DFT results

According to hybrid DFT (HSE06), an indium atom occupying a titanium lattice site in tetragonal BaTiO3 (P4mm) (remark: the perfect host is probably unstable at 0 K; this charge state isn't settled) has a distance from the In atom to its nearest neighbour, O (charge +1) of 2.09 Å and a displacement of the In atom from the lattice site (charge +1) of 0.07 Å.